First-principles data

Within GGA-PBEsol, MgLaNi2Sb2 (P-3m1) is found to have an elastic stiffness coefficient c33 of 128.5 GPa, an elastic stiffness coefficient c44 of 41.87 GPa, a Poisson's ratio (Hill) of 0.301, a longitudinal sound speed in the polycrystalline material of 4.574 km/s, a polycrystalline shear wave velocity of 2.442 km/s and a ΘD (elastic) of 301.0 K.

Within GGA-PBEsol, CaAg2SnSe4 (I-4) is found to have an elastic stiffness coefficient c33 of 63.14 GPa, an elastic stiffness coefficient c44 of 7.04 GPa, a Poisson's ratio (Hill) of 0.426, a longitudinal sound speed in the polycrystalline material of 3.361 km/s, a polycrystalline shear wave velocity of 1.207 km/s and a ΘD (elastic) of 133.4 K.

NbNi2Si2 (I4/mmm) was studied in r²SCAN, where its elastic stiffness coefficient c33 equals 338.7 GPa, its elastic stiffness coefficient c44 equals 93.62 GPa, its Poisson's ratio (Hill) equals 0.308, its longitudinal sound speed in the polycrystalline material equals 6.910 km/s, its polycrystalline shear wave velocity equals 3.640 km/s and its ΘD (elastic) equals 518.7 K.

Within PBEsol0, KIrSe2 (P-3m1) is found to have an elastic stiffness coefficient c33 of 94.13 GPa, an elastic stiffness coefficient c44 of 31.07 GPa, a Poisson's ratio (Hill) of 0.263, a longitudinal sound speed in the polycrystalline material of 4.104 km/s, a polycrystalline shear wave velocity of 2.327 km/s and a ΘD (elastic) of 273.2 K.

Within GGA-PBEsol, Sc4ZrRh (P4/mmm) is found to have an elastic stiffness coefficient c33 of 88.60 GPa, an elastic stiffness coefficient c44 of 46.10 GPa, a directionally averaged bare plasma frequency of 2.931 eV, an intraband plasma energy for polarisation parallel to the basal plane of 3.133 eV, a free-carrier plasma energy in the c direction of 2.478 eV and a (ρλ)_avg over directions of 16.18 10⁻¹⁶ Ω m².

Ti2WAl3 (P-3m1) was studied in GGA-PBEsol, where its elastic stiffness coefficient c33 equals 339.7 GPa, its elastic stiffness coefficient c44 equals 54.54 GPa, its directionally averaged bare plasma frequency equals 3.207 eV, its intraband plasma energy for polarisation parallel to the basal plane equals 2.418 eV, its free-carrier plasma energy in the c direction equals 4.378 eV and its (ρλ)_avg over directions equals 21.86 10⁻¹⁶ Ω m².

Within r²SCAN, Ti2N2S (P-3m1) is found to have an elastic stiffness coefficient c33 of 298.3 GPa, an elastic stiffness coefficient c44 of 104.9 GPa, a Poisson's ratio (Hill) of 0.294, a longitudinal sound speed in the polycrystalline material of 8.341 km/s, a polycrystalline shear wave velocity of 4.505 km/s and a ΘD (elastic) of 651.3 K.

YTiNi4Ga2 (P-6m2) was studied in GGA-PBEsol, where its elastic stiffness coefficient c33 equals 185.9 GPa, its elastic stiffness coefficient c44 equals 37.74 GPa, its Poisson's ratio (Hill) equals 0.331, its longitudinal sound speed in the polycrystalline material equals 5.230 km/s, its polycrystalline shear wave velocity equals 2.627 km/s and its ΘD (elastic) equals 361.3 K.

Within HSE, CaAu3B (P4mm) is found to have an elastic stiffness coefficient c33 of 186.8 GPa, an elastic stiffness coefficient c44 of 1.93 GPa and a Poisson's ratio (Hill) of 0.435.

Within GGA-PBEsol, Ga2Al2AsSb3 (P3m1) is found to have an elastic stiffness coefficient c33 of 120.0 GPa, an elastic stiffness coefficient c44 of 24.46 GPa, a Poisson's ratio (Hill) of 0.270, an empirical Vickers hardness estimate of 4.527 GPa, a longitudinal sound speed in the polycrystalline material of 4.453 km/s and a polycrystalline shear wave velocity of 2.499 km/s.

Within revPBE0, CdB2SiO6 (R-3) is found to have an elastic stiffness coefficient c33 of 189.5 GPa, an elastic stiffness coefficient c44 of 44.02 GPa, a Poisson's ratio (Hill) of 0.292, a longitudinal sound speed in the polycrystalline material of 7.676 km/s, a polycrystalline shear wave velocity of 4.160 km/s and a ΘD (elastic) of 657.4 K.

Within GGA-PBEsol, RbCdLaF6 (P312) is found to have an elastic stiffness coefficient c33 of 17.69 GPa, an elastic stiffness coefficient c44 of 9.79 GPa, a Poisson's ratio (Hill) of 0.325, a longitudinal sound speed in the polycrystalline material of 2.943 km/s, a polycrystalline shear wave velocity of 1.499 km/s and a ΘD (elastic) of 181.0 K.

SrSnSO6 (P312) was studied in GGA-PBEsol, where its elastic stiffness coefficient c33 equals 128.1 GPa, its elastic stiffness coefficient c44 equals 42.46 GPa, its Poisson's ratio (Hill) equals 0.301, its longitudinal sound speed in the polycrystalline material equals 6.107 km/s, its polycrystalline shear wave velocity equals 3.261 km/s and its ΘD (elastic) equals 463.9 K.

Cd5STe4 (I-4m2) was studied in GGA-PBEsol, where its elastic stiffness coefficient c33 equals 53.43 GPa, its elastic stiffness coefficient c44 equals 20.19 GPa, its Poisson's ratio (Hill) equals 0.354, its longitudinal sound speed in the polycrystalline material equals 3.349 km/s, its polycrystalline shear wave velocity equals 1.593 km/s and its ΘD (elastic) equals 167.8 K.

SrPdP (I41md) was studied in SG4, where its elastic stiffness coefficient c33 equals 166.6 GPa, its elastic stiffness coefficient c44 equals 40.63 GPa, its Poisson's ratio (Hill) equals 0.306, its longitudinal sound speed in the polycrystalline material equals 4.815 km/s, its polycrystalline shear wave velocity equals 2.546 km/s and its ΘD (elastic) equals 307.0 K.

Within GGA-PBEsol, CaZr2Ir2 (I4/mmm) is found to have an elastic stiffness coefficient c33 of 197.5 GPa, an elastic stiffness coefficient c44 of 29.01 GPa, a Poisson's ratio (Hill) of 0.376, a longitudinal sound speed in the polycrystalline material of 4.341 km/s, a polycrystalline shear wave velocity of 1.933 km/s and a ΘD (elastic) of 232.1 K.

TaNb2Mo5 (I4/mmm) was studied in GGA-PBEsol, where its elastic stiffness coefficient c33 equals 440.9 GPa, its elastic stiffness coefficient c44 equals 85.44 GPa, its Poisson's ratio (Hill) equals 0.315, its longitudinal sound speed in the polycrystalline material equals 5.948 km/s, its polycrystalline shear wave velocity equals 3.094 km/s and its ΘD (elastic) equals 408.6 K.

Within GGA-PBEsol, HfCu3S4 (I-42m) is found to have an elastic stiffness coefficient c33 of 99.05 GPa, an elastic stiffness coefficient c44 of 6.42 GPa, a Poisson's ratio (Hill) of 0.468, a longitudinal sound speed in the polycrystalline material of 4.146 km/s, a polycrystalline shear wave velocity of 1.011 km/s and a ΘD (elastic) of 129.5 K.

Hf4S2Se5Te (P3m1) was studied in rVV10, where its elastic stiffness coefficient c33 equals 43.23 GPa, its elastic stiffness coefficient c44 equals 10.58 GPa and its Poisson's ratio (Hill) equals 0.239.

Within GGA-PBEsol, Zr2NiSi2 (P4/mbm) is found to have an elastic stiffness coefficient c33 of 248.6 GPa, an elastic stiffness coefficient c44 of 130.2 GPa, a Poisson's ratio (Hill) of 0.265, a longitudinal sound speed in the polycrystalline material of 6.709 km/s, a polycrystalline shear wave velocity of 3.793 km/s and a ΘD (elastic) of 500.9 K.

Nb3Ti3Ge2Si (P-62m) was studied in GGA-PBEsol, where its elastic stiffness coefficient c33 equals 254.0 GPa, its elastic stiffness coefficient c44 equals 108.0 GPa, its Poisson's ratio (Hill) equals 0.282, its longitudinal sound speed in the polycrystalline material equals 6.528 km/s, its polycrystalline shear wave velocity equals 3.594 km/s and its ΘD (elastic) equals 474.5 K.

Within GGA-PBEsol, GaGe2Sb (I-42d) is found to have an elastic stiffness coefficient c33 of 89.70 GPa, an elastic stiffness coefficient c44 of 42.52 GPa, a Poisson's ratio (Hill) of 0.246, an empirical Vickers hardness estimate of 5.163 GPa, a longitudinal sound speed in the polycrystalline material of 4.333 km/s and a polycrystalline shear wave velocity of 2.516 km/s.

Within GGA-PBEsol, Cs2LiIrBr6 (P-3m1) is found to have an elastic stiffness coefficient c33 of 22.64 GPa, an elastic stiffness coefficient c44 of 2.43 GPa and a Poisson's ratio (Hill) of 0.287.

Within GGA-PBEsol, YTaAs (I4/mmm) is found to have an elastic stiffness coefficient c33 of 230.2 GPa, an elastic stiffness coefficient c44 of 72.25 GPa and a Poisson's ratio (Hill) of 0.275.